| Formula | Space group | System | Functional | Remark | Result |
|---|---|---|---|---|---|
| InAl$_{3}$N$_{4}$ | P6$_{3}$mc | ε$_{biax}$ = +1% in the (0001) plane | DFT (PBEsol) | - | ε$_{zz}$ (z normal to the (0001) plane) -0.599 % |
| Ge$_{7}$C | P3m1 | ε$_{biax}$ = +0.8% in the (0001) plane | DFT (PBE) | - | computed energy gap 0.00 eV |
| Co2PtNi | Pmmm | - | DFT (PBE) | without LO-TO splitting | maximum zone-center phonon frequency (no LO-TO splitting) 238 cm⁻¹ |
| Sn$_{2}$SSe | - | two-dimensional crystal | DFT (PBE) | - | electron affinity χ 3.40 eV |
| PtSe$_{2}$ | - | two-dimensional crystal, +4% in-plane uniaxial strain perpendicular to the shortest lattice vector, other dimensions fixed | GFN1-xTB (tight binding) | - | energy difference ΔE with respect to the unstrained lattice 10.33 meV per atom; 2D uniaxial stress σ (positive in tension) 2.060 N/m |
| Sr3SiS | P3m1 | at 4 GPa | DFT (PBEsol) | - | V/N 28.2 A^3/atom |
| Cd$_{3}$MgS$_{2}$Se$_{2}$ | P3m1 | with the lattice vectors of MgZn$_{3}$S$_{2}$Se$_{2}$ | PET-MAD-S 1.6 (machine-learned potential) | - | frequency of the lowest Γ-point optical mode (negative values denote imaginary frequencies) -29.92 cm⁻¹ |
| MnFe4Pt2Co3 | Pm | - | PET-OMat-S (machine-learned potential) | - | V/N 12.7 A^3/atom |
| MnFePtPd | Pmmm | - | SevenNet-l3i5 (machine-learned potential) | - | arithmetic mean of the Voigt and Reuss shear moduli 45.31 GPa; E$_{Hill}$ 122.5 GPa; highest phonon frequency at q = 0 for the cell used in the calculation 258.7 cm⁻¹; polycrystalline Poisson's ratio ν (Hill average) 0.352; polycrystalline longitudinal elastic wave velocity v$_{l}$ 4.097 km/s; polycrystalline shear wave velocity 1.959 km/s |
| PbCsBrCl$_{2}$ | P4/mmm | - | DFT (PBE) | - | V/N 39.5 A^3/atom |
| SnPbSe$_{2}$ | R$\bar{3}$m | at 8 GPa | DFT (PBEsol) | - | computed energy gap 0.00 eV |
| CeMg | Pm-3m | +0.8% uniaxial strain along [001] | PW91 | without LO-TO splitting | maximum zone-center phonon frequency (no LO-TO splitting) 215 cm⁻¹ |
| Fe$_{3}$SSe$_{2}$ | P$\bar{6}$m2 | - | DFT (PBE) | - | DOS near E$_{F}$ (about ±0.4 eV) 1.125 states/eV per atom; spin polarization P close to the Fermi level -42.35 %; largest single-site spin moment (m$_{max}$) 2.648 μ_B |
| Y2O2Te | I4/mmm | - | DFT (PBE) | - | V/N 19.4 A^3/atom |
| Hf2NbTi2C5 | Imm2 | +2% biaxial strain in the (001) plane | PET-OMat-S (machine-learned potential) | - | V/N 11.7 A^3/atom |
| CrCoCuF$_{6}$ | P4$_{2}$nm | - | PBE+U | - | V/N 12.4 A^3/atom |
| MoWN$_{2}$ | Imm2 | -2.4% [010] uniaxial strain | DFT (PBE) | - | a-axis length 2.894 Å; unit-cell parameter b 5.619 Å; unit-cell edge length c 15.06 Å; ρ 12.53 g/cm3; ⟨d$_{NN}$⟩ 2.168 Å; minimum first-shell coordination distance d$_{min}$ of N 2.155 Å |
| SnTiO$_{4}$ | P$\bar{3}$m1 | at 2 GPa | DFT (PBE) | - | CBM effective mass 0.53 m0 |
| Ga$_{3}$PAs$_{2}$ | P3m1 | - | PBE0 | - | computed energy gap 2.56 eV |
| MoW | Cmme | ε$_{biax}$ = +1.5% in the (001) plane | SevenNet-0 (machine-learned potential) | - | energy difference ΔE with respect to the unstrained lattice 3.025 meV per atom; mean biaxial stress (tension positive) 1.706 GPa |
| MoRu | Pm-3m | - | PET-OMat-S (machine-learned potential) | - | energy per atom referenced to the P$\bar{3}$m1 structure 207.5 meV per atom |
| IrRuGd$_{3}$ | P6$_{3}$/m | - | PBE+U | - | a-axis length 7.718 Å; unit-cell edge length c 4.758 Å |
| Au2SO4 | - | sheet | DFT (PBE) | - | mean in-plane stiffness (2D Young's modulus) 28.48 N/m |
| ZrAl$_{2}$SrO$_{6}$ | R32 | - | DFT (PBEsol) | doubtful | CBM effective mass 1.76 m0 |